{"formula": "Pt2S2SeTe", "sg": "P3m1", "case": "substitutional Cl impurity at the S site (site 2 of 2), 1-in-8 replacement", "xc": "DFT (PBE)", "density of states within about 0.4 eV of the Fermi level [states/eV per atom]": 0.333}
{"formula": "InGaAl2N4", "sg": "Cm", "case": "Mg substituting for Al (site 2 of 4), 1 in 8", "xc": "hybrid DFT (HSE06)", "calculated widest gap near the Fermi level [eV]": 2.601, "calculated gap between filled and empty levels [eV]": 0.000}